DFT results

compound; case; theory; remark; core-level O 1s binding-energy shift (relative to its element's mean in the defect-free film) [eV]
amorphous phase of In-Ga-Zn-O with 1:1:4 cation stoichiometry; O atom (neighbours Ga at 1.86 Å (which has 4 O), Zn at 2.07 Å (5 O), Zn at 2.09 Å (4 O), In at 2.25 Å (5 O)), defect-free, quenched sample 5; HSE06 ΔSCF on r2SCAN geometries; "not checked against measurements; a learned potential made the glass"; -0.06